According to GGA-PBE, HfSe2 (Fm-3m, #225) has a formation energy from the elements of -0.94 eV per atom.
At the MACE-MPA-0+D3(BJ) (machine-learned potential) level, Cu3Au-type Pd3Sn (-0.5% uniaxial strain along [111]) shows a lowest ω_opt(Γ) (< 0 if imaginary) of 117.5 cm-1.